Calculated properties

wolframite-type zinc molybdate(0 0 1) slab, 4.9 Å thick | TASK | conduction band minimum below the vacuum level 3.9 eV
B3NPAs(0 1 0) slab (space group No. 8), 7.4 Å thick | r²SCAN | conduction band minimum below the vacuum level 4.2 eV